SnCdCs2Cl6 (space group Fm-3m, No. 225) | PBEsol | elastic stiffness coefficient c44: 8.38 GPa | Poisson's ratio (Hill): 0.324 | longitudinal wave velocity of the polycrystalline aggregate: 3.518 km s⁻¹ | speed of sound (shear waves, polycrystal): 1.794 km s⁻¹ | Θ_D (elastic): 190.9 K
Zn2Ag2TeO6 (space group C2/m, No. 12) | TPSSh | calculated band gap: 1.46 eV
HfYN2 (space group R-3m, No. 166) | PBEsol | elastic stiffness coefficient c13: 129.1 GPa | elastic stiffness coefficient c33: 424.7 GPa | elastic stiffness coefficient c44: 179.1 GPa | Poisson's ratio (Hill): 0.206 | longitudinal wave velocity of the polycrystalline aggregate: 6.770 km s⁻¹ | speed of sound (shear waves, polycrystal): 4.121 km s⁻¹
ordered Mg0.25Zn0.25Cd0.25Hg0.25Se (space group I-4, No. 82) | Hartree-Fock | wavenumber of the lowest-lying optical phonon at the Brillouin zone centre (negative if imaginary): 47.64 cm^-1
Ir2LaB2N (space group I4/mmm, No. 139), -0.8% uniaxial strain along [001] | SevenNet-0 (machine-learned potential) | E_strain: 0.514 meV atom⁻¹ | longitudinal stress in uniaxial tension (+) or compression (−): -1.566 GPa
MgSrSb (space group I4/mmm, No. 139), at 2 GPa | SOGGA | calculated band gap: 0.00 eV
ordered Ta0.5Nb0.5Co3 (space group Fm-3m, No. 225) | vdW-DF-cx | wavenumber of the lowest-lying optical phonon at the Brillouin zone centre (negative if imaginary): 96.32 cm^-1
Nb5Re (space group P4/mmm) | PBEsol | N(E) within ~0.4 eV of E_F: 0.890 states/eV per atom | max. Γ phonon freq. (computed cell): 247.2 cm^-1
Na3TaS4 (space group I-42m) | HISS | mean atomic volume: 28.2 Å³ per atom
ordered In0.6Al0.4Sb0.4As0.6 (space group R3m, No. 160), +2% uniaxial strain along [1-100] | PET-MAD-S 1.6 (machine-learned potential) | mean atomic volume: 28.9 Å³ per atom
Au2Ni4MnMgN2 (space group I4/mmm, No. 139), -1% biaxial strain in the (100) plane | HSE03 (remark: not the ground state) | N(E) within ~0.2 eV of E_F: 0.159 states/eV per atom | spin polarization near the Fermi level: -17.84 % | highest spin magnetic moment among all atomic sites: 3.458 Bohr magnetons
CuHg2AlSe2S2 (space group Fmm2) | PBEsol | speed of sound (shear waves, polycrystal): 1.794 km s⁻¹ | Θ_D (elastic): 211.3 K
Sr2Au3Si (space group Pmm2) | PET-OMAD-S (machine-learned potential) | arithmetic mean of the Voigt and Reuss shear moduli: 23.24 GPa | Young's modulus E in the Hill approximation: 61.45 GPa | Poisson's ratio (Hill): 0.322 | longitudinal wave velocity of the polycrystalline aggregate: 3.117 km s⁻¹ | speed of sound (shear waves, polycrystal): 1.597 km s⁻¹ | Θ_D (elastic): 184.3 K
SnSrCs2Te4 (space group I-42m, No. 121) | PET-MAD-S 1.6 (machine-learned potential) | B_0: 15 GPa
Cu7Si (space group Fm-3m) | WC (remark: doubtful: the k-mesh, or the interpolation on it, may be too coarse) | N(E) within ~0.2 eV of E_F: 0.272 states/eV per atom
ordered Mg0.5Zn0.5Te (space group R3m, No. 160), +1.5% biaxial strain in the (0001) plane | r²SCAN | strain along the (0001) plane normal: -0.946 %